compound	case	functional	remark	initial-state Si 2p binding energy shift due to the defect, for a single atom 1.3 Å from the defect centre [eV]	initial-state Hf 4f binding energy shift due to the defect, for a single atom 2.0 Å from the defect centre [eV]	initial-state O 1s binding energy shift due to the defect, for a single atom 2.3 Å from the defect centre [eV]	initial-state O 1s binding energy shift due to the defect, for a single atom 2.6 Å from the defect centre [eV]	initial-state ΔBE(O 1s) due to the defect (single atom, 3rd highest ΔBE of 3 site types 2.7 Å from defect center) [eV]	initial-state O 1s BE shift due to the defect for the atom with the 2nd highest of 3 distinct values 2.7 Å from its center [eV]
HfO2 (monoclinic, (001) orientation) on SiO2 (amorphous)	O vacancy (charge -1; spin moment 1 μB; 0.6 Å into the amorphous SiO2 from the interface; nearest its centre are Si at 1.3 Å, Hf at 2.0 Å and O at 2.3 Å) in a stack	PBEsol on HSE06 geometries	atoms' shifts narrowly missed their lab check; one small model of the interface	-0.95	-0.69	-0.78	-0.46	-0.62	-0.37